DFT results

1. YHfNi (P4/nmm), (100) facet, 13.3 Å film: HSE06 (remark: doubtful: it includes the strain energy of another functional's geometry) E_surf 1.61 J/m^2
2. In2GaP2As (P-3m1): r2SCAN unit-cell edge length a 3.831 Å, lattice parameter c 9.486 Å
3. GeS, neutral Ge vacancy in a sheet, 32-atom cell: HISS computed largest spacing between adjacent energy levels near the Fermi level 2.417 eV, net magnetic moment of the simulation cell (spin only) 2 Bohr magnetons, highest spin moment of any atom 0.280 Bohr magnetons
4. UWC2 (Pnma), (001) facet, 16.5 Å film: r2SCAN vacuum work function 4.88 eV